First-principles data

At the HSE06 on r2SCAN geometries level, a Ga atom (bonded to 5 O; to 6 O without the defect; 2.26 Å from the defect) at an O vacancy holding two H (charge +2; as one H on metal and a hydroxyl; the missing O was bonded to 2 In, 1 Ga and 1 Zn; nearest metals In at 2.0 Å, Zn at 2.1 Å, Ga at 2.3 Å, In at 2.8 Å and Zn at 3.2 Å) in glassy InGaZnO4 (remark: such values missed their lab check; a learned potential made the glass) shows a ⁷¹Ga quadrupolar coupling constant C_Q of 19.5 MHz.

At the PBE0-D3(BJ)/SMD//B3LYP-D4 with no outer waters level, the aqueous conversion of [Pb(C3H4N2)(OH)(H2O)2]⁺ (distorted seesaw, singlet, ligand bound by 1 ring N, protonated at ring N) to [Pb(C3H4N2)(OH)(H2O)]⁺ (trigonal pyramidal, singlet, ligand bound by 1 ring N, protonated at ring N) (balanced by liquid water; ligand, in any protonation state: pyrazole) (remark: not checked against measurements) shows a ΔG° at 25 °C of -3.8 kJ mol⁻¹.

According to r2SCAN meta-GGA, zinc blende GaN with Mg on 8.33% of the cation sites and Si on 8.33% of the cation sites (stress-free, one quasi-random Ga40Mg4Si4N48 cell) (remark: not checked against measurements) has an a of 4.485 angstrom.

According to ωB97M-V/SMD//B3LYP-D4, the aqueous cleavage of the Ge-Ge bond of GeH(GeH3)2-GeH3 (a cluster model of germanium) by water (3 further explicit waters, in pure water, direct path with no adduct) (remark: this method missed its lab check; no saddle was found, so a constrained structure stands in for it) has a Gibbs energy of activation Δ‡G at 25 °C for step 1 (germanium–oxygen bond formation, germanium–germanium bond cleavage and hydrogen transfer) referenced to the separated reactants of 176.7 kJ mol⁻¹.

At the r2SCAN+rVV10 on rescaled PBEsol geometries level, a (301) slab of Mo (molybdenum) (Im-3m) (non-reconstructed, misoriented from the (100) plane) (remark: not checked against measurements) shows an E_surf of 3.72 J/m2. Experiment gives Mo (Im-3m) a mean surface energy of 1.96 J/m² (at melting point).

According to r2SCAN on r2SCAN+rVV10 geometries, a C atom (in C2H6N; bonded to 3 H and N; one of 2 alike) of the adsorbed product of the step Hf(NMe2)4 → Hf(NMe2)3* + NMe2* on bare Ir(111) (coverage 0.98 per nm²) (remark: the product may have lower forms) has an initial-state Bader charge of C (no core hole) of 0.34 e, a Bader charge on core-ionised C, counting the hole's positive charge of -0.77 e, a ΔN_Bader of the adsorbate (core-hole state minus ground state, overestimates charge transfer) of 0.63 and a full span of initial-state C 1s XPS shifts within the set of like atoms (highest − lowest) of 0.10 eV.

According to transition-state theory on rev-vdW-DF2//r2SCAN+rVV10, the reaction SiH3CH3(g) → SiH2CH3* + H* (dissociative adsorption) at the two atoms of one dimer (bare Si and bare Si) on clean Si(001)-(2×1) surface with a nearby Ge atom in the nearest equivalent top site without a bond to the reaction site (A = 2.36 nm² per surface cell) (remark: r2SCAN+rVV10 missed its lab check on barriers) has a log10 k_ads→TS (k in s⁻¹) at 800 °C of 10.5 and a log10 k_ads→TS (k in s⁻¹) at 1000 °C of 10.8.

At the ωB97X-D3(BJ) level, gaseous ZrCl3(OMe)⁻ (doublet, anion of: trichloro(methoxo)zirconium) shows a zirconium–chlorine distance (centre to ligand) of 2.455 angstrom, a Zr–O separation of 1.950 angstrom, a θ_min(Cl–Zr–Cl) of 97 °, a largest ∠Cl–Zr–Cl of 136 °, a Cl-Zr-O bond angle (min.) of 99 ° and a ∠(Cl–Zr–O)_max of 137 °.

At the rev-vdW-DF2//r2SCAN+rVV10 level, the reaction SiMe2(NMe2)2 → SiMe2(NMe2)* + NMe2* (SiMe2(NMe2)2 = bis(dimethylamino)dimethylsilane) on a-Al2O3 (7.2 OH/nm²) (A = 1.11 nm² per cell) (remark: not checked against measurements; a product has no bond to the surface, and might desorb; one patch of a glass that a learned potential made; other bonds change too; the slab has a lower form) shows a ΔE_rxn (separated reactants → adsorbed products, surface annealed) of -1.28 eV.

At the scalar-relativistic r2SCAN level, a two-atom system of uncharged F and Ne in free space (vs. Ecm, classical scattering on the repulsive part of V(r), lowest state found) (remark: not checked against measurements) shows a momentum-transfer cross section at 100 eV of 1.62 Å², a momentum-transfer cross section at 300 eV of 0.862 Å², a momentum-transfer cross section at 1000 eV of 0.382 Å² and a momentum-transfer cross section at 3000 eV of 0.143 Å².

According to RPBE//rev-vdW-DF2, the elementary step CNH* + * → CN* + H* on NbSi2(10-12) with Si termination (remark: not checked against measurements) has a reaction energy E_rxn, non-interacting separate adsorbates of 0.22 eV.

At the PBE0-D3(BJ)//ωB97X-D3(BJ) level, the gas-phase dissociation RhCp(CO)(PH3) → Rh(CO)(PH3) + Cp (remark: not checked against measurements) shows a bond dissociation energy (BDE) at 0 K of 3.53 eV.

At the B2GP-PLYP-D3(BJ)//ωB97X-D3(BJ) level, the fragmentation of an isolated Zn(GeH3)Cl molecule into ZnCl⁻ and GeH3 upon electron attachment (remark: not checked against measurements) shows a thermodynamic threshold (T = 0 K) of 0.88 eV.

According to r2SCAN meta-GGA, the substitutional Si-Cl pair (both on Cu sites) in Cu (copper) (Fm-3m) (108-site supercell, 3.09 Å apart, on lattice sites 2.53 Å apart, sharing no host neighbours) has a shortest chlorine-copper distance of 2.30 angstrom and a distance of the chlorine atom from its nominal lattice position of 0.41 angstrom.

At the HSE06+rVV10 on r2SCAN+rVV10 geometries level, single Cu atom on free-standing monolayer 1H-WS2 with one S of the top layer substituted by O (at its adsorption site for approach from above, sheet supercell of 81 atoms) shows a highest occupied eigenvalue aligned to the electrostatic vacuum potential on the atom's side of -4.26 eV and a lowest unoccupied molecular orbital (LUMO) energy with respect to the vacuum on the atom's side of the sheet of -3.85 eV.

At the r2SCAN-D4//ωB97X-D3(BJ) level, the electron-induced loss of a singly charged hydrogen cation from gas-phase FeH(CO)2 leaving neutral Fe(CO)2 and 2 free electrons (remark: not checked against measurements; the double hybrid and the other functionals disagree; a ground state's spin is unsure) shows a thermodynamic threshold (T = 0 K) of 16.14 eV.

At the r2SCAN+rVV10 level, monoclinic (P21/c) HfO2 with Ca on 3.12% of the cation sites and compensating vacancies on 1.56% of the O sites (clamped to the polar phase's (001) plane at +1% biaxial strain, in its own lowest orientation, one quasi-random Hf31CaO63 cell) shows an average Z*_Born(Ca) of 2.54 e, an average Z*_Born(Hf) of 5.10 e and an average Z*_Born(O) of -2.55 e.

According to scalar-relativistic r2SCAN, a two-atom system of uncharged Al and P in free space (lowest-lying state found, taken as positive with the positive pole at P) has a permanent dipole moment (PDM) at R = 0.9 Å of -0.79 D, a permanent dipole moment (PDM) at R = 1 Å of -0.85 D, a permanent dipole moment (PDM) at R = 1.1 Å of -1.04 D, a permanent dipole moment (PDM) at R = 1.2 Å of -1.40 D, a permanent dipole moment (PDM) at R = 1.3 Å of -1.87 D and a permanent dipole moment (PDM) at R = 1.4 Å of -2.34 D.

According to HSE06 hybrid DFT, N_O in m-hafnium dioxide (O sublattice position coordinated by 3 Hf atoms, mean separation 2.08 Å, total spin magnetization 1 μB (charge state +4), 0 μB (charge state +3), metastable state of the +3 defect) (remark: it has rearranged away from the named sites; one charge is never the lowest (negative U)) has an offset ΔQ of the potential energy curve minima for charge states +4 and +3 of 3.47 amu^½ Å and a maximum ionic displacement between the +4 and +3 charge states of 0.32 angstrom.

At the unimolecular rate theory on r2SCAN-D4//PBE0-D3(BJ) level, gaseous HfCl3 (10 Pa in 100 Pa of N2) (remark: the same calculation in ωB97M-V missed its lab check on main-group rates) shows a log10 of the upper limit to the total single-step unimolecular decomposition rate in s⁻¹ at 100 °C of -58.2, a log10 of the upper limit to the total single-step unimolecular decomposition rate in s⁻¹ at 200 °C of -43.1, a log10 of the upper limit to the total single-step unimolecular decomposition rate in s⁻¹ at 300 °C of -33.3 and a log10 of the upper limit to the total single-step unimolecular decomposition rate in s⁻¹ at 400 °C of -26.5.

At the PBEsol on HSE06 geometries level, the V_Si-V_Si complex in diamond cubic silicon (Fd-3m) (charge -1, spin 1/2, about Cs symmetry, nucleus: Si with 3 Si at 2.36 to 2.40 Å, 3.58 Å from the atom with the most spin, mean of 2 alike) (remark: the ground state is unsure; may not be the lowest state of this charge; another electronic state than HSE06's; may be spin-contaminated; not the lowest state that a search found; the isotropic part lacks core polarization) shows an isotropic hyperfine interaction with the ²⁹Si nucleus of -227 MHz and a ²⁹Si anisotropic hyperfine parameter b (with A∥ = a + 2b) of -11.3 MHz.

According to optB88-vdW//rev-vdW-DF2, surface-bound SiHI on silicon-terminated CoSi2(111) (remark: the same calculation in rev-vdW-DF2 missed its lab check) has a formation energy referenced to gas-phase SiH4, HI and H2 of -1.67 eV.

According to r2SCAN with spin–orbit coupling, As1 Co1 Hf1 (Pnma) (r2SCAN-relaxed structure, b < a < c) (remark: its Fermi surface is small, so slight doping could change this greatly) has an a-axis ρ₀λ figure of merit in the constant-mean-free-path approximation of 263 ×10⁻¹⁶ Ω m², a b-axis ρ₀λ figure of merit in the constant-mean-free-path approximation of 143 ×10⁻¹⁶ Ω m², a resistivity–mean free path product for transport along c, constant-λ approximation of 230 ×10⁻¹⁶ Ω m² and a ρλ product (constant mean free path, from the direction-averaged conductivity) of 198 ×10⁻¹⁶ Ω m².

According to PBEsol ΔSCF on r2SCAN+rVV10 geometries, a surface Zr atom (bonded to 6 O, and to N of the adsorbate; 1.8 Å below the adsorbate-free surface's top heavy atom; one of 2 alike) beside reacted benzotriazole (split into C6H4N3 (on Zr) and H (on O)) on OH-terminated m-ZrO2(-111) (4.5 bridging OH nm⁻²) (at a coverage of 0.75/nm²) (remark: its lab check passed, but had no case like this; its calibration, in a metal, may not carry over; other products may be lower; less sure for a transition metal in a compound) has an EB(Zr 3d5/2) (adsorbate-free surface E_vac = 0, calibrated to one experimental line) of 185.80 eV.

At the unimolecular rate theory on ωB97M(2)//PBE0-D3(BJ) level, gaseous RhCl3 (10 Pa in 100 Pa of N2) (remark: the same calculation in ωB97M-V missed its lab check on main-group rates; the vapour is mostly oligomers, which may decompose faster; faster routes may be missing; the fastest channel needs a change of spin, so may be far slower; a ground state's spin is unsure) shows a log10 of an upper bound on the total one-step unimolecular decomposition rate by way of monomers in s⁻¹ at 100 °C of -24.4, a log10 of an upper bound on the total one-step unimolecular decomposition rate by way of monomers in s⁻¹ at 200 °C of -15.4, a log10 of an upper bound on the total one-step unimolecular decomposition rate by way of monomers in s⁻¹ at 300 °C of -9.7, a log10 of an upper bound on the total one-step unimolecular decomposition rate by way of monomers in s⁻¹ at 400 °C of -5.7 and a temperature at which an upper bound on the total one-step unimolecular decomposition rate by way of monomers reaches 0.01 s⁻¹ of 545 °C.

At the HSE06 at r2SCAN's lattice level, H_i in cubic scandium(III) oxide (charge +1, C1 symmetry, local vibrational mode: the 2nd highest of 3, a bend or wag of H across its bond to O) shows a mode frequency (harmonic) of 1127 cm-1.

At the ωB97M-V//ωB97X-D3(BJ) level, gaseous ZrO(OH) (name: hydroxooxozirconium) shows a Zr 5s character of the added electron's orbital in the geometry-optimised anion of 70 %, a Zr 4d character of the added electron's orbital in the geometry-optimised anion of 16 %, a proportion of the additional electron's orbital in the relaxed negative ion not described by the free atoms' occupied shells of 12 % and an RMS radius of the excess-electron orbital in the relaxed anion of 2.4 angstrom.

At the HSE06 on r2SCAN+rVV10 geometries level, polar orthorhombic (Pca2_1) Hf0.5Zr0.5O2, Al on 6.25% of cation sites, Ge on 3.12% of cation sites, compensating O vacancies on 1.56% of O sites (cell relaxed to zero stress, single Zr15Hf14Al2GeO63 SQS, all units switched together through Pbcm, oxygen penetrating the cation planes) (remark: not checked against measurements) shows a polarisation switching barrier of 193.1 meV per formula unit.

At the r2SCAN+rVV10 level, AlMeCl2 adsorbed on bare anatase TiO2(101) (molecular adsorption, coverage 0.86 nm⁻²) shows a closest bonding distance of adsorbate Cl to surface Ti of 2.65 angstrom, a closest bonding distance of adsorbate Al to surface O of 1.79 angstrom, a largest change in aluminum-chlorine bond length on adsorption of 0.132 angstrom, a largest change in aluminum-carbon bond length on adsorption of 0.007 angstrom and a largest change in carbon-hydrogen bond length on adsorption of 0.004 angstrom.

According to HSE06 hybrid DFT, Sn_Al in alpha-aluminum trifluoride (remark: this method missed its lab check on levels) has a photoluminescence linewidth at 300 K for recombination of a valence-band hole with the defect in charge state 0 of 0.99 eV.

According to a collision-limit estimate on PBE0-D3(BJ), the gas-phase reaction WEt5 → WEt4 + Et (remark: not checked against measurements) has a log10(k∞,max/s⁻¹) at 200 °C of 4.2, a log10(k∞,max/s⁻¹) at 300 °C of 6.9 and a log10(k∞,max/s⁻¹) at 400 °C of 8.9.

At the CCSD(T)//ωB97X-D3(BJ) level, the gas-phase dissociation Te(iPr) → Te + iPr (remark: not checked against measurements; a structure keeps a stray imaginary mode) shows a bond dissociation energy (BDE) at 0 K of 2.05 eV.